intermediate in the gas-phase ligand-exchange reaction YCl3 + Al(C2H5)3 → Y(C2H5)Cl2 + Al(C2H5)2Cl, singlet, with both the old and the new bonds
functional: ωB97X-D3(BJ)
r(Al–Cl) for the bond made in the reaction: 2.34 Å
Al-Cl MBO (bond formed on reaction): 0.55